Calculated properties

1. Au2Cu3Al2, thin film exposing the (001) face, about 13 Å thick (on the ordered crystal's own axes), with Si for the outermost Al: HISS mean density of states in a window of roughly ±0.2 eV centred on EF 0.324 states/eV per atom
2. Ba3Dy2O5Cl2 (Fmmm), Sr substituting for Dy, 1 in 4: SevenNet-l3i5 (machine-learned potential) substitution energy E_sub 4.45 eV
3. Au2CuIn (I4/mmm), (100) surface, 6.3 Å film: DFT-r2SCAN surface energy γ 0.88 J m-2
4. orthorhombic CdNb2O6 (Amm2): SG4 bulk modulus B 54 GPa
5. Hf3Zr2S2Se8, selenium-site phosphorus (P(Se)) (site 4 of 8) in a sheet, 12.5% P: DFT-r2SCAN unit-cell edge length a 3.729 Å, unit-cell edge length b 32.50 Å, z_max − z_min of the atomic positions 3.261 Å, average of the 3 shortest interatomic distances from the doping site 2.583 Å, change in the in-plane area per atom -1.106 %
6. WCo (R-3m), (11-20) surface, 5.4 Å film: DFT-HSE06 vacuum work function 4.22 eV
7. B3As2Sb (I-4m2), P substituting for As, 1 in 10: DFT-PBEsol substitution energy E_sub -0.61 eV
8. Co3Ga, thin film exposing the (100) face, about 7 Å thick, with Sn for the outermost Ga: DFT-PBEsol calculated band gap 0.00 eV
9. trigonal NaCu4SeS3 (P3m1): DFT-PBEsol E_form -0.39 eV atom⁻¹
10. tetragonal Na2CdSiSe4 (I-4), silicon-site bismuth (Bi(Si)), 1 in 4: DFT-HSE06 calculated widest band gap in the vicinity of the Fermi level 1.296 eV, calculated E_LUMO − E_HOMO 0.622 eV, M_tot per cell 1 Bohr magnetons, maximum spin magnetic moment on a single atom 0.145 Bohr magnetons
11. orthorhombic ScAgSe2 (P212121), (001) facet, 13.1 Å film: DFT-HSE06 E_vac − E_CBM 4.66 eV
12. ilmenite-type ZnTiO3 (R-3), zinc-site silver (Ag(Zn)), 1 in 8: DFT-HSE06 (remark: doubtful: it includes the strain energy of another functional's geometry) substitution energy E_sub 4.17 eV